crystal & system & method & remark & result \\
\hline
Al(CH₃)Cl* → AlCl* + CH₃* on Ru(0001) & - & RPBE//rev-vdW-DF2 & no saddle was found on the path & activation energy along the proposed path, from the adsorbed reactant 0.27 eV \\
a-InGaZnO₄ & Ga atom (bonded to 4 O; 2.66 Å from the defect) at an O vacancy (charge +2; the missing O was bonded to 1 In, 2 Ga and 1 Zn; nearest metals In at 2.3 Å, Zn at 2.3 Å, Ga at 2.4 Å, Ga at 2.7 Å and Ga at 2.9 Å) & LAK on r2SCAN geometries & such values missed their lab check; a learned potential made the glass; includes a lasting rearrangement of the glass & NQCC C_Q for Ga-71 -16.0 MHz \\
surface reaction CC(O)O_ads → CO₂_ads + C_ads over Mo(110) & - & harmonic transition-state theory on optB88-vdW//rev-vdW-DF2 & the same calculation in rev-vdW-DF2 missed its lab check on barriers & log10 of the forward rate coefficient in s⁻¹ at 200 °C 3.5; log10 of the forward rate coefficient in s⁻¹ at 300 °C 5.4; log10 of the forward rate coefficient in s⁻¹ at 400 °C 6.7; log10 of the reverse rate constant in s⁻¹ at 300 °C, per site at unit coverages 0.6 \\
zinc-blende ZnTe & Fe substituting for Zn, in the growth that favours it most, with chemical potentials relative to the elements of 0 eV for Fe and -0.87 eV for Zn & r2SCAN+rVV10 with HSE06 band edges & not checked against measurements & formation energy in the +1 charge state with the Fermi level at the valence band maximum 0.09 eV; formation energy in the 0 charge state with the Fermi level at the valence band maximum 0.43 eV; formation energy in the -1 charge state with the Fermi level at the valence band maximum 1.95 eV; formation energy in the -2 charge state with the Fermi level at the valence band maximum 5.05 eV; formation energy with the Fermi level at midgap 0.43 eV \\